Computed values

amorphous HfO2 with 6.7 OH per nm², C atom (bonded to 3 H and N; one of 2 alike) of intact adsorbed HNMe2, coverage 0.84 per nm²
functional: HSE06 ΔSCF on r2SCAN+rVV10 geometries
remark: its lab check passed, but had no case like this; one small patch, and a learned potential made the glass
C 1s core-electron binding energy (CEBE) from the adsorbate-free substrate's vacuum level on a scale anchored to one measured line: 290.82 eV

H-terminated Si(001)-(2×1) apart from the reaction site, with one C atom in the nearest equivalent top-layer site not bonded to the reaction site, reaction Si2H6(g) → SiH3* + SiH3* (dissociative adsorption) at the two atoms of one dimer (bare Si and bare Si), surface cell area 2.36 nm²
functional: r2SCAN+rVV10
remark: this method missed its lab check on barriers
E_a from the adsorbed state: 0.43 eV
relative energy of the transition state (zero = separated reactants): 0.00 eV
reverse activation energy: 2.64 eV
overall energy barrier (largest rise from any state to a later one): 0.43 eV

interstitial C near the interface of SiO2 with the polar 4H-SiC faces, (0001) and (000-1), 0.7 Å into the 4H-SiC from interface 2, the C face, (000-1), of 4H-SiC against SiO2, bonded to 1 C + 3 Si at charge +2, bonded to 1 C + 1 H + 2 Si at charge -2
functional: DFT-HSE06
remark: one site in one model
net spin moment of the cell at charge +1: 1 μ_B
d(C–C), shortest bond of the C atom, q = +1: 1.454 Å
IAO charge of the C atom, charge state +1: -0.76 e
maximum on-site spin moment from Hirshfeld partitioning, on C, charge state +1: 0.52 μ_B

HfCl4 on α-cristobalite SiO2 (101) with 4.9 NH2 per square nanometre, undissociated, 0.61 molecules/nm²
functional: r2SCAN+rVV10
remark: the surface is metastable, as it has a lower form
surface deformation energy: 0.55 eV
adsorbate deformation energy: 1.15 eV
interaction energy between the deformed adsorbate and the deformed surface: -3.42 eV
E_ads,nl (nonlocal dispersion part of the adsorption energy): -0.49 eV
change in zero-point energy upon adsorption: 0.02 eV
highest harmonic ν̃ of the adsorbate: 372 1/cm